Simulation summary

Crystal, Case, Functional, Remark, Result
pristine InP (110) facet, "surface In atom (bonded to 3 P, and to N of the adsorbate; 0.4 Å below the adsorbate-free surface's top heavy atom) beside intact adsorbed pyridine, adsorbed at an areal density of 0.68/nm²", HSE06 ΔSCF on r2SCAN+rVV10 geometries, "its lab check passed, but had no case like this", In 3d5/2 core-level shift with respect to the substrate line 0.03 eV
bare Ta(110), "In atom (in CH3In; bonded to C, and to 3 Ta of the surface) of reacted InMe3 (split into CH3In (on Ta) and 2 × CH3 (on Ta)), coverage 0.81 per nm²", r2SCAN ΔSCF on r2SCAN+rVV10 geometries, not checked against measurements; other products may be lower, "work-function-corrected In 3d5/2 core-level shift relative to In bonded to 3 C in gaseous InMe3 (adsorbate-free surface Φ added) -1.92 eV; initial-state part of the In 3d5/2 shift (relative to In bonded to 3 C in gaseous InMe3, after adding the adsorbate-free surface's work function) 1.40 eV; final-state (screening) part of the In 3d5/2 shift (relative to In bonded to 3 C in gaseous InMe3, after adding the adsorbate-free surface's work function) -3.32 eV"
bare Co(0001) surface, "In atom (bonded to 3 Co of the surface) of reacted InCl3 (split into In (on Co) and 3 × Cl (on Co)), adsorbed at an areal density of 1.19/nm²", RPBE ΔSCF on r2SCAN+rVV10 geometries, not checked against measurements; other products may be lower, work-function-corrected In 3d5/2 binding energy shift vs. In with 3 bonded Cl neighbours in InCl3 vapour (Φ of the adsorbate-free surface added) -4.37 eV
bare In0.5Ga0.5As(110), "surface In atom (bonded to 3 As, and to 2 O of the adsorbate; 2.4 Å below the adsorbate-free surface's top heavy atom) beside intact adsorbed RuO4, coverage 0.69 per nm²", HSE06 ΔSCF on r2SCAN+rVV10 geometries, "its lab check passed, but had no case like this; the alloy is an ordered stand-in; a bond of the surface opens", In 3d5/2 core-level shift with respect to the substrate line 0.05 eV
H-covered Ge(100)-p(2×1) with all dimers doubly occupied (one H per dimer Ge), "In atom (in C2H6In; bonded to 2 C, and to Ge of the surface) of the adsorbed product of the step Ge-H* + InMe3 → Ge-InMe2* + CH4, adsorbed at an areal density of 0.78/nm²", r2SCAN ΔSCF on r2SCAN+rVV10 geometries, not checked against measurements; the product may have lower forms, XPS chemical shift of In 3d5/2 referenced to In bound to 3 C in gaseous In(CH3)3 -1.31 eV; initial-state part of the In 3d5/2 binding-energy shift relative to In bonded to 3 C in gaseous InMe3 0.90 eV; final-state relaxation contribution to the In 3d5/2 XPS shift relative to In bonded to 3 C in the gas-phase InMe3 molecule -2.21 eV